First-principles data

| Formula | Symmetry | System | Theory | Result | expt. |
|---|---|---|---|---|---|
| lead cadmium sulfide (Pb<sub>3</sub>CdS<sub>4</sub>) | Pmmm, no. 47 | - | revPBE | formation energy per atom -0.5 eV atom⁻¹ | - |
| Zn2Bi | P6/mmm | - | DFT (LDA) | average Fermi velocity 11.28 10⁵ m/s | - |
| BaFe<sub>2</sub>PAs | I4mm, no. 107 | uniaxial strain ∥ [110]: +2.4% | DFT (r2SCAN) | average transverse strain -0.666 % | - |
| wurtzite AlP | - | - | DFT (PBE) | second-order elastic constant C<sub>13</sub> 41.04 GPa; second-order elastic constant C<sub>33</sub> 168.3 GPa; second-order elastic constant C<sub>44</sub> 37.50 GPa; Poisson's ratio (Hill) 0.268; H<sub>V</sub> (empirical estimate) 6.862 GPa; longitudinal sound speed in the polycrystalline material 7.885 km s⁻¹ | AlP (zincblende, F-43m): Knoop hardness 500 kgf/mm² (300 K) |
| NiZnTe<sub>3</sub>O<sub>8</sub> | C2, no. 5 | - | DFT (r2SCAN) | maximum local spin moment 1.690 Bohr magnetons | - |
| strontium bismuth tantalum oxide (Sr<sub>2</sub>BiTaO<sub>6</sub>) | Pmm2, no. 25 | - | r2SCAN+rVV10 | atomic volume 17 Å3/atom | - |
| AuZnGa | F-43m | - | DFT (PBEsol) | lattice parameter a 6.019 angstrom; mass per unit volume 10.12 g/cm³; mean nearest-neighbour distance 2.606 angstrom | - |
| θ-Al<sub>2</sub>O<sub>3</sub> | C2/m, no. 12 | (001)-plane biaxial strain: -1% | DFT (PBE) | longest O–X distance (X = first-shell neighbor) 2.006 angstrom; relative change in the (001) interplanar spacing 0.525 % | - |